Computed values

formula, symmetry, theory, formation enthalpy [eV/atom]
LiYSi, "P63/mmc, no. 194", r2SCAN, -0.65
TaNI2, "Imm2, no. 44", r2SCAN+rVV10, -0.42